MACE-MPA-0 (machine-learned potential) gives stishovite (SiO2) (P42/mnm) (+2.4% uniaxial strain along [110]) a strain energy per atom of 6.936 meV atom⁻¹ and an applied uniaxial stress (σ > 0 for tension) of 10.97 GPa.

WC gives Ba (barium metal) (Fm-3m) a density of states N(E) averaged over approximately EF ± 0.2 eV of 1.664 states/eV per atom.